First-principles data

compound & system & functional & remark & d(N–Si) [Å] & surface–adsorbate N–Hf bond length [Å] \\
\hline
β-Si$_3$N$_4$(0001) termination carrying 6.0 NH$_2$ + 6.0 NH per nm² & surface N atom (bonded to 2 Si, and to Hf of the adsorbate; 1.4 Å below the adsorbate-free surface's top heavy atom) beside the adsorbed product of the step N-HfCl3* + N2H4 → N-HfCl2(NHNH2)* + HCl (earlier: HfCl4 binds at N-H and loses Cl as HCl), surface coverage 0.67 nm⁻² & r2SCAN+rVV10 & the product may have lower forms & 1.70 & 2.14 \\